Computed values

crystal & symmetry & method & bulk elastic modulus [GPa] \\
\hline
Al3MoRh2 & P4/mmm & PET-MAD-S 1.6 (machine-learned potential) & 177 \\
Br2CdO2PbSr & Cm & DFT (PBEsol) & 40 \\
IrPt3Si2 & Cm & PET-OMat-S (machine-learned potential) & 219 \\
Mo3Nb5 & Cmmm & SevenNet-0 (machine-learned potential) & 200 \\
CaSn2Te3 & P-3m1 & MACE-MPA-0 (machine-learned potential) & 37 \\
Cu4RhTi & F-43m & PET-OMAD-S (machine-learned potential) & 180 \\
Ir2Nb3Ta3 & Pmm2 & DFT (PBEsol) & 251 \\
Pd6SnTa & P4/mmm & DFT (PBEsol) & 200 \\
TiZn2Si & P4/mmm & SOGGA & 136 \\
AuH3K & I4/mmm & DFT (PBEsol) & 21 \\
Ca6CuAu2Bi3 & Immm & PET-OMat-S (machine-learned potential) & 38 \\
C2HfV2 & R-3m & DFT (PBEsol) & 225 \\